Crystal  Space group  Case  Theory  Result
RhPt2Al3  P4/mmm  (110) surface, 4.1 Å film  optB88-vdW  density of states within about 0.2 eV of the Fermi level 0.546 states/eV per atom
Ni3PdCu8Si4  Immm  -  DFT (r2SCAN)  volume 11.5 Å³/atom
Sn2Ge3SiN8  R3m  neutral Sn vacancy (6-fold site), 28-atom cell, from the pure elements  PET-OMat-S+D3(BJ) (machine-learned potential)  formation energy 6.91 eV
tetragonal Al1 Pb2 Ti5(101)  I4/mcm, No. 140  11.6 Å thick  DFT (PBEsol)  surface energy 1.71 J/m2